ScPb$_{2}$TlS$_{4}$ (Cmmm, No. 65), start: r²SCAN / GW (G0W0 from r²SCAN) / calculated band gap: 1.16 eV
TiCs$_{2}$S$_{3}$ (Cmcm, No. 63) / DFT (PBEsol) / formation energy: -1.44 eV/atom
RhCd$_{3}$RbO$_{5}$ (P2/m, No. 10) / DFT (r2SCAN) / shear modulus: 49 GPa / Young's modulus: 132 GPa
WTaB$_{2}$ (P6$_{3}$/mmc, No. 194) / DFT (r2SCAN) / volume: 12.3 Å³/atom
MgCoMnO4 (Imma) / r²SCAN+U / largest atomic moment: 2.67 μB / magnetisation: 0.00 T / lead of parallel spins over the best other order: -34 meV per magnetic atom
MnNaHO (I2$_{1}$2$_{1}$2$_{1}$, No. 24) / a study of an altermagnet's splitting in HSE06 (with r²SCAN's k-mesh correction) (remark: from a coarse k-mesh) / mean altermagnetic splitting in HSE06: 0.111 eV
La$_{2}$BaO$_{4}$ (Fd$\bar{3}$m, No. 227), spin polarisation off / DFT (r2SCAN) / formation energy: -3.41 eV/atom
LiMgBO3 (P-1) / DFT (r2SCAN) / magnetic moment: 0.00 μB/atom